First-principles data

Formula  System  Functional  Remark  Result
amorphous Al2O3 with 7.2 OH per 100 Å² of surface  reaction O-[C4H12NSi]* + Hf(NMe2)4 → O-Hf(NMe2)3* + [C4H12NSi]NMe2 (Hf(NMe2)4 = tetrakis(dimethylamido)hafnium) at a full inhibitor layer of bis(dimethylamino)dimethylsilane (bound by SiMe2(NMe2)2 + H* → SiC4H12N* + C2H7N; 1.8 per nm²), 1.11 nm² cell  HSE06-D3(BJ)//r2SCAN+rVV10  not checked against measurements; one patch of a glass that a learned potential made; the slab has a lower form  ΔE_rxn (separated reactants → adsorbed products) 0.78 eV; reaction energy to the fully separated products, referenced to the separated reactants -0.40 eV
Ru(CH2CHCHCH2)(CO)2(ads) → Ru(CO)2(ads) + CH2CHCHCH2(ads) on Ru(0001)  -  RPBE//rev-vdW-DF2  this method puts whole depositions too far uphill  surface reaction energy ΔE, each adsorbate in its own cell 0.14 eV
cyclo[CH(SiI2)CHCHCHCH]* ⟶ cyclo[CH(SiI)CHCHCHCH]* + I* on CoSi2(111) with Si termination  -  r2SCAN+rVV10//rev-vdW-DF2  not checked against measurements  surface reaction energy ΔE, each adsorbate in its own cell -0.39 eV
the reaction tmm* → CH2C(CH)CH2* + H* on Si-terminated tetragonal MoSi2(112)  tmm: trimethylenemethane  rev-vdW-DF2  not checked against measurements  surface reaction energy ΔE, each adsorbate in its own cell 0.10 eV
β-Si3N4(0001) with surface group densities of 6.0 nm⁻² (OH) and 6.0 nm⁻² (NH)  reaction O-H* + HfCl4 → O-HfCl3* + HCl at a full inhibitor layer of (dimethylamino)trimethylsilane (bound by SiMe3(NMe2) + H* → SiC3H9* + C2H7N; 2.0 per nm²), 1.50 nm² cell  optB88-vdW//r2SCAN+rVV10  not checked against measurements; the slab has a lower form  reaction energy to the fully separated products, referenced to the separated reactants 0.50 eV
(101) face of α-cristobalite (SiO2) bearing 4.9 silicon–hydrogen bonds per square nanometer  reaction Si-H* + aniline → Si-NHPh* + H2, 1.63 nm² cell  rev-vdW-DF2//r2SCAN+rVV10  not checked against measurements  ΔE_rxn (separated reactants → adsorbed products) -0.73 eV; reaction energy to the fully separated products, referenced to the separated reactants -0.67 eV; product desorption energy 0.06 eV
the reaction AlH(MeCp)* → AlH* + (MeCp)* on Al/Sc-terminated Al3Sc(111)  -  RPBE//rev-vdW-DF2  this method puts whole depositions too far uphill  surface reaction energy ΔE, each adsorbate in its own cell 0.00 eV
the reaction SiCl2F2* → SiClF2* + Cl* on Ru/Si-terminated CsCl-type RuSi(110)  -  optB88-vdW//rev-vdW-DF2  not checked against measurements  surface reaction energy ΔE, each adsorbate in its own cell -0.85 eV
GaN(0001), with three F for every four top Ga atoms  etch step *GaF2 + *N + HF(g) + H2O(g) → *GaF2-F + *N-H + H2O(g) (HF splitting its H-F bond over GaF2 and N, with H2O as the proton's relay), 1.05 nm² cell  HSE06-D3(BJ)//r2SCAN+rVV10  not checked against measurements; other bonds change too; the polar slab has an unscreened field  energy of the separated products relative to the separated reactants -0.64 eV
bare TiN(100)  reaction [C4H9S]* + SiH2I2 → I* + [C4H9S]SiH2I at a full inhibitor layer of butanethiol (bound by BuSH → C4H9S* + ½ H2; 5.6 per nm²), 1.78 nm² cell  optB88-vdW//r2SCAN+rVV10  not checked against measurements; other bonds change too; the reference layer relaxed to a lower form  ΔE_rxn (separated reactants → adsorbed products) -0.02 eV; reaction energy to the fully separated products, referenced to the separated reactants 0.76 eV
dissociation of adsorbed CF3 into adsorbed CF2 and F on Mo(110)  -  RPBE//rev-vdW-DF2  not checked against measurements  surface reaction energy ΔE, each adsorbate in its own cell -0.84 eV
reaction chain-C6* → 2 CCC* on Ni/Si-terminated NiSi(111)  chain-C6: a chain of bare carbon atoms  r2SCAN+rVV10//rev-vdW-DF2  not checked against measurements; the surface itself rearranges  surface reaction energy ΔE, each adsorbate in its own cell -0.77 eV
clean monoclinic HfO2(-111) surface  ligand transfer O* + SF4 → O-SF3* + F*, which hands F to a top Hf atom (originally bonded to 6 O), 1.31 nm² cell  r2SCAN+rVV10  not checked against measurements  reaction energy with the separated reactants as the zero of energy -1.92 eV; best-site reaction energy, ΔEr, with the separated reactants as the zero of energy -2.00 eV
SiF2CH3(ads) → CH3(ads) + SiF2(ads) on Ir(111)  -  rev-vdW-DF2  not checked against measurements  surface reaction energy ΔE, each adsorbate in its own cell -0.30 eV
hydroxylated ZrO2(-111) in the monoclinic phase, with 4.5 bridging OH/nm²  reaction [C4H8O]H* + Ru(EtCp)2 → [C4H8O]Ru(EtCp)* + EtCpH (Ru(EtCp)2 = bis(ethylcyclopentadienyl)ruthenium) at a full inhibitor layer of butanal (bound by butanal + H* → C4H9O*; 3.0 per nm²), less one molecule per cell,, 1.33 nm² cell  ωB97M-V//r2SCAN+rVV10  not checked against measurements  ΔE_rxn (separated reactants → adsorbed products) 1.27 eV
reaction of Si3H8* with Cl* to form SiH3SiH2SiH2* and HCl* on Si-terminated C49-TiSi2(021) (cell with a < c < b)  -  r2SCAN+rVV10//rev-vdW-DF2  not checked against measurements; an adsorbate has partly split  surface reaction energy ΔE, each adsorbate in its own cell 1.04 eV
H-terminated Si0.5Ge0.5(100)-(2×1) (one H per dimer atom)  reaction Ge2H6 → GeH2(GeH3)* + H* (opening one of the surface's Si-Ge bonds), 1.22 nm² cell  optB88-vdW//r2SCAN+rVV10  not checked against measurements; one random arrangement of the alloy  ΔE_rxn (separated reactants → adsorbed products) -0.65 eV
clean tungsten (110) surface  reaction HfCl4 → HfCl3* + Cl* at a full inhibitor layer of butanoic acid (bound by nPrCOOH → C4H7O* + O* + ½ H2; 4.0 per nm²), less one molecule per cell,, 1.48 nm² cell  optB88-vdW//r2SCAN+rVV10  not checked against measurements; the inhibitors move aside, over an unknown barrier  ΔE_rxn (separated reactants → adsorbed products) -2.26 eV
bond-breaking step that turns adsorbed SiHCl2 into adsorbed SiCl2 plus hydrogen adatom on Co/Si-terminated CoSi(100)  -  RPBE//rev-vdW-DF2  not checked against measurements  surface reaction energy ΔE, each adsorbate in its own cell 0.26 eV
HCOOH(ads) → HCOO(ads) + H(ads) on Rh(111) at a Cl precoverage of 6.0 nm⁻²  1.01 nm² cell  r2SCAN+rVV10//rev-vdW-DF2  not checked against measurements; the slab's lower magnetic state isn't used  surface reaction energy ΔE, each adsorbate in its own cell -0.28 eV
the reaction CH3CH* → CH2CH* + H* on Si-terminated MnP-type RhSi(011) (axes b < a < c)  -  optB88-vdW//rev-vdW-DF2  not checked against measurements  surface reaction energy ΔE, each adsorbate in its own cell 0.14 eV
CH3CH2CH2_ads → CH3CH2CH_ads + H_ads on silicon-terminated Mo3Si(110)  -  optB88-vdW//rev-vdW-DF2  not checked against measurements  surface reaction energy ΔE, each adsorbate in its own cell 0.74 eV
reaction Cu(CF3C(O)CC(CF3)O)(hfac)* → Cu(hfac)* + CF3C(O)CC(CF3)O* on Al-terminated θ-CuAl2(001)  hfac: hexafluoroacetylacetonate  RPBE//rev-vdW-DF2  this method puts whole depositions too far uphill  surface reaction energy ΔE, each adsorbate in its own cell -1.16 eV
surface step BHOC(CH3)(CHC(CH3)(O))* → BOC(CH3)(CHC(CH3)(O))* + H* on the Cu(111) surface  -  RPBE//rev-vdW-DF2  not checked against measurements  surface reaction energy ΔE, each adsorbate in its own cell -0.29 eV
decomposition of adsorbed MoO2(NH2)Br2 to adsorbed MoO2Br2 and NH2 over the Mo/N-terminated (001) surface of β-Mo2N  -  RPBE//rev-vdW-DF2  this method puts whole depositions too far uphill  surface reaction energy ΔE, each adsorbate in its own cell -0.43 eV
the reaction Al(CH3CH(CH2)CH3)3Cl* → Al(CH3CH(CH2)CH3)2Cl* + CH3CH(CH2)CH3* on Al-terminated Al3Ti(110)  -  optB88-vdW//rev-vdW-DF2  this method puts whole depositions too far uphill  surface reaction energy ΔE, each adsorbate in its own cell -0.20 eV
reaction Co(tmeda)* → Co* + tmeda* on Al/Co-terminated CoAl(110)  tmeda: tetramethylethylenediamine  optB88-vdW//rev-vdW-DF2  this method puts whole depositions too far uphill; the program warned about an electronic state  surface reaction energy ΔE, each adsorbate in its own cell 0.84 eV
Si(100)-(2×1), with one Cl on each dimer atom  etch step (*Si)2(*SiCl)SiCl → the surface without it + SiCl2(g) (SiCl2 leaving, with its neighbour's Cl; biaxially strained by -2%), 1.14 nm² cell  r2SCAN+rVV10  not checked against measurements; for the first to leave a perfect terrace; the product is barely a minimum  reaction energy (to the adsorbed products, before desorption) 4.70 eV
reaction of adsorbed RuCl2 with adsorbed H to form adsorbed RuCl and adsorbed HCl on the Al-terminated (100) facet of RuAl  -  optB88-vdW//rev-vdW-DF2  this method puts whole depositions too far uphill  surface reaction energy ΔE, each adsorbate in its own cell 1.37 eV
(11-20) face of alpha-AlF3  ligand transfer F* + TiCl4 → Cl* + TiFCl3, which hands Cl to a top Al atom (originally bonded to 5 F), 1.39 nm² cell  r2SCAN+rVV10  not checked against measurements  energy of the separated products relative to the separated reactants 0.06 eV; final-state energy before desorption, relative to the separated reactants -1.67 eV; desorption energy (E_des) of the gas-phase product 1.73 eV
bond-breaking step that turns adsorbed HfHCl into adsorbed HfCl plus hydrogen adatom on Hf/N-terminated HfN(100)  -  RPBE//rev-vdW-DF2  this method puts whole depositions too far uphill; the program warned about an electronic state  surface reaction energy ΔE, each adsorbate in its own cell 0.88 eV
amorphous InGaZnO4 with 6.9 OH per nm²  reaction O-H* + HfCl4 → O-HfCl3* + HCl (first ligand exchange), 1.16 nm² cell  ωB97M-V//r2SCAN+rVV10  not checked against measurements; one patch of a glass that a learned potential made  reaction energy with both reactants and products at infinite separation -1.51 eV; product-complex energy relative to the separated reactants (products adsorbed, not yet desorbed) -1.94 eV; E_des of the gaseous product 0.43 eV